## HfLa₂CaO₆ in #146, Bi_{Hf} center, 1 in 4
AM05 results
net magnetic moment of the simulation cell (spin only): 0.995 μ_B
largest single-site spin moment (m_max): 0.168 μ_B

## MgCd2ZnTe4 in Pmm2, neutral Mg vacancy, 32-atom cell
r2SCAN+rVV10 results
remark: doubtful: the moment doesn't fit the electron count, so bands are partly filled on this k-mesh
net magnetic moment of the simulation cell (spin only): 0.889 μ_B
largest single-site spin moment (m_max): 0.119 μ_B

## Pb2SeTe in R3m, Sb substituting for Se, 1 in 7
HSE06 results
remark: doubtful
net magnetic moment of the simulation cell (spin only): 0.500 μ_B
largest single-site spin moment (m_max): 0.127 μ_B

## MnCrO₄ in #63, In_{Cr} center, 1 in 6
HSEsol results
remark: not the ground state
net magnetic moment of the simulation cell (spin only): 27 μ_B
largest single-site spin moment (m_max): 4.187 μ_B

## y-Y₂Si₂O₇, Bi_{Si} center (site 1 of 2), 1 in 8
r2SCAN results
net magnetic moment of the simulation cell (spin only): 1 μ_B
largest single-site spin moment (m_max): 0.241 μ_B

## Ba3Mn2S6 in Fmmm, La substituting for Ba (8-fold site), 1 in 9
HSE06 results
net magnetic moment of the simulation cell (spin only): 25 μ_B
largest single-site spin moment (m_max): 3.998 μ_B

## Ge₂As₂Te₅ in #164, Re_{Ge} center, 12.5% Re
LDA results
remark: doubtful: the moment doesn't fit the electron count, so bands are partly filled on this k-mesh
net magnetic moment of the simulation cell (spin only): 1.205 μ_B
largest single-site spin moment (m_max): 0.524 μ_B

## V₂Mg₃O₈ in #64, Pt_{V} center, 1 in 4
PBEsol+SOC results
net magnetic moment of the simulation cell (spin only): 0.970 μ_B
largest single-site spin moment (m_max): 0.401 μ_B
highest atom-resolved orbital moment m_L in absolute value: 0.219 μ_B

## CsOsNO3 in Pnma, Cl substituting for O (3-fold site), 1 in 12
r2SCAN+D3(BJ)-ATM results
net magnetic moment of the simulation cell (spin only): 1 μ_B
largest single-site spin moment (m_max): 0.311 μ_B

## Ti₃Ba₄O₁₀ in #42, P_{O} center (site 2 of 4), 1 in 20
HSE06 results
net magnetic moment of the simulation cell (spin only): 1 μ_B
largest single-site spin moment (m_max): 0.789 μ_B

## orthorhombic ZnSiN₂ in #33, Ag_{Zn} center, 1 in 8
r2SCAN results
net magnetic moment of the simulation cell (spin only): 1 μ_B
largest single-site spin moment (m_max): 0.263 μ_B

## InScO₃ in #146, Ge_{In} center (site 1 of 2), 1 in 8
r2SCAN results
remark: doubtful
net magnetic moment of the simulation cell (spin only): 0.407 μ_B
largest single-site spin moment (m_max): 0.015 μ_B